According to harmonic transition-state theory on r2SCAN+rVV10//rev-vdW-DF2, the dissociation of adsorbed CH3OH into adsorbed CH3O and H on Mo(110) at an EtCp precoverage of 2.3 nm⁻² (lateral cell area: 1.75 nm²) (remark: the same calculation in rev-vdW-DF2 missed its lab check on clean surfaces' barriers) has a log₁₀ of the forward rate constant kf (s⁻¹) at 200 °C of 10.2, a log₁₀ of the forward rate constant kf (s⁻¹) at 300 °C of 10.6, a log₁₀ of the forward rate constant kf (s⁻¹) at 400 °C of 10.8, a log10 of the site-normalized backward rate constant in s⁻¹ at unit coverages, 300 °C of -3.8 and a log10 of the reactive sticking coefficient at 300 °C, neglecting site blocking by the layer of -0.9.